{"compound": "triclinic C6H7BrO3", "space_group": "P1, #1", "method": "DFT (LDA)", "remark": "doubtful: it includes the strain energy of another functional's geometry", "ΔHf [eV per atom]": -0.3}